First-principles data

Compound & Symmetry & Case & Functional & Ag–neighbour distance averaged over the 14 closest atoms [Å] \\
\hline
Sr$_3$CaCuAgSb$_2$ & Pmm2 & 1 + 1 superlattice & HSE06 & 3.619 \\